compound & symmetry & method & theoretical electronic band gap [eV] \\
\hline
YBO3 & R-3c & hybrid DFT (HSE06) & 7.05 \\
CsBiO3 & R-3 & hybrid DFT (HSE06) & 2.41 \\
SbI3Br2Cl6 & P-1 & optB86b-vdW & 0.73 \\
CsTlY2S4 & P2/m & HSEsol & 2.40 \\
CdZnS2 & I-42d & hybrid DFT (HSE06) & 2.64 \\
Mg2(BO3)F & Pnma & PBE0 & 7.26 \\
CsIrO4 & C2/c & DD-r2SCANH with spin-orbit coupling & 3.10 \\
CaTiF5 & C2/c & hybrid DFT (HSE06) & 3.33 \\
PbLuCuSe3 & Cmcm & hybrid DFT (HSE06) & 1.83 \\
ZnTaO3F & P-1 & r2SCAN+rVV10 & 4.53 \\
Hf2NiBe & Amm2 & DFT (r2SCAN) & 0.00 \\
CrNpO6 & P42/m & r2SCAN+U & 0.89 \\